Calculated properties

Task: estimate the r²SCAN+rVV10 result for Ru<sub>2</sub>LaP<sub>2</sub> [I4/mmm, No. 139].
Answer: ρ 7.62 g/cc, ΔE vs. competing phases -81 meV atom⁻¹, cohesive energy 6.09 eV/atom and density of states at the Fermi energy 0.51 per eV per atom

Task: estimate the r2SCAN result for SnAl<sub>2</sub>Ni<sub>4</sub>Mg [P4/mmm, No. 123].
Answer: ρ 6.87 g/cc, ΔE vs. competing phases 31 meV atom⁻¹, cohesive energy 4.29 eV/atom and density of states at the Fermi energy 0.43 per eV per atom